LDA run on MnCo2Sn in P4/mmm finished: net spin moment = 1.2 μ_B/atom [lab value: MnCo2Sn (L21): saturation moment per atom 1.27 μB (spontaneous magnetisation at 4.2 or 5 K)]
HSEsol run on hexagonal ordered MnCoSi0.5Ge0.5 in P-6m2, no. 187, 1 + 1 superlattice finished: net spin moment = 1.5 μ_B/atom
PBEsol run on tetragonal Co2AgSn in P4/mmm, no. 123 finished: net spin moment = 0.3 μ_B/atom
r2SCAN run on MnFeCo6Ga4 in Cmmm, 1 + 1 superlattice finished: net spin moment = 1.0 μ_B/atom
HSE06 run on trigonal NaCuMnSe2 in P3m1, no. 156 finished: net spin moment = 1.0 μ_B/atom
LDA run on tetragonal Co3Pt in I4/mmm, no. 139 finished: net spin moment = 1.3 μ_B/atom
PBEsol run on monoclinic ordered K0.5Rb0.5GdSeS in P2/m, no. 10, 1 + 1 superlattice finished: net spin moment = 1.8 μ_B/atom
r2SCAN run on trigonal Zr3Ti3CN2 in P31m, no. 157, 1 + 1 superlattice (remark: doubtful) finished: net spin moment = 0.2 μ_B/atom
TM run on tetragonal U2BiSbTe2 in P-4m2, no. 115, 1 + 1 superlattice finished: net spin moment = 0.9 μ_B/atom
PBEsol run on rhombohedral Cu2CrSbTe4 in R-3m, no. 166, 2 + 2 superlattice finished: net spin moment = 0.4 μ_B/atom
HSE06 run on trigonal Sr2MnZnO2SeS in P3m1, no. 156, 2 + 2 superlattice finished: net spin moment = 0.6 μ_B/atom
LDA run on tetragonal GdInAl2 in P4/mmm, no. 123 finished: net spin moment = 1.7 μ_B/atom
mBEEF run on trigonal MnSeS in P-3m1, no. 164, 4 + 4 superlattice finished: net spin moment = 1.0 μ_B/atom
PBEsol+SOC run on Mn2Ga2Se5, two-dimensional (2D) nanosheet, two layers, parallel, Se over Ga finished: net spin moment = 1.1 μ_B/atom
LAK run on cubic Sr2FeRuO6 in Fm-3m, no. 225 finished: net spin moment = 0.8 μ_B/atom
rev-vdW-DF2 run on rhombohedral NbVSe4 in R3m, no. 160, 2 + 2 superlattice finished: net spin moment = 0.1 μ_B/atom
r2SCAN run on tetragonal CoRuNiAl in P4/nmm, no. 129, 1 + 1 superlattice finished: net spin moment = 0.6 μ_B/atom
LDA run on tetragonal Co4Ag2AlSn in P4/mmm, no. 123, 2 + 2 superlattice finished: net spin moment = 0.3 μ_B/atom
MGGAC run on Fe2Co2Al3Si in P4mm, 2 + 2 superlattice finished: net spin moment = 0.1 μ_B/atom
MS-B86bl run on trigonal V2Cr2GaSnC2 in P-3m1, no. 164, 2 + 2 superlattice finished: net spin moment = 0.2 μ_B/atom
HSE06+D3(BJ) run on trigonal HfVSe2S2 in P3m1, no. 156, 4 + 4 superlattice finished: net spin moment = 0.2 μ_B/atom
BLYP run on tetragonal MnVRh2 in P4/mmm, no. 123, 1 + 1 superlattice (remark: not the ground state) finished: net spin moment = 0.8 μ_B/atom
PBEsol+SOC run on FeRhPt in I4mm (remark: not the ground state) finished: net spin moment = 1.0 μ_B/atom
SOGGA run on hexagonal CsMnBr3 in P63/mmc, no. 194 (remark: not the ground state) finished: net spin moment = 1.0 μ_B/atom
r2SCAN run on cubic TaCo4Cu in F-43m, no. 216 finished: net spin moment = 0.9 μ_B/atom
r2SCAN run on orthorhombic RuCo in Pmma, no. 51 finished: net spin moment = 0.8 μ_B/atom
LDA run on tetragonal NbWFe2Co8 in P-4m2, no. 115, 1 + 1 superlattice finished: net spin moment = 0.8 μ_B/atom
PBEsol+SOC run on tetragonal ErPdAsP in P4/nmm, no. 129 finished: net spin moment = 0.6 μ_B/atom
PBEsol run on cubic MnNbCo4 in F-43m, no. 216, 1 + 1 superlattice finished: net spin moment = 1.2 μ_B/atom
PBEsol run on trigonal ordered CeAuSi0.5Ge0.5 in P3m1, no. 156, 1 + 1 superlattice finished: net spin moment = 0.3 μ_B/atom
LDA run on monoclinic Li2TiCrSe4 in P2/m, no. 10 finished: net spin moment = 0.5 μ_B/atom
HSE03 run on cubic Ti3Pb in Pm-3n, no. 223 finished: net spin moment = 0.9 μ_B/atom